r2SCAN run on ZnSrNaAs (space group Imm2, #44) finished: frequency of the highest optical mode at Γ in the computed cell = 166.2 1/cm
r²SCAN+rVV10 run on TaNb2S2Se4 (space group P3m1) finished: electronic DOS in a window of about ±0.2 eV centered on the Fermi energy = 0.605 states/eV per atom
r2SCAN run on TaWNb8 (space group P-1) finished: K0 = 188 GPa
PBEsol run on TiIn2CaO6 (space group R3, #146) finished: stiffness matrix element C33 = 209.1 GPa, stiffness matrix element C44 = 56.30 GPa, ν (Hill average) = 0.332, aggregate compressional wave velocity VP = 6.517 km/s, polycrystalline transverse sound velocity = 3.270 km/s, θD from the mean sound velocity = 472.0 K
PET-OMAD-S (machine-learned potential) run on MgP2 (space group Pna21) finished: volume per atom = 23.0 Å3/atom
PET-OMat-S (machine-learned potential) run on In2S2Te (space group Immm) finished: ΔHf = -0.37 eV/atom
N12 run on NiCoIn2Sb2 (space group R3m, #160) finished: ΔHf = -0.20 eV/atom
r2SCAN run on ScSrBa2 (space group P4mm, #99) (remark: doubtful: two programs disagree under PBEsol) finished: out-of-plane (c-axis) ρλ product = 35.73 10⁻¹⁶ Ω m²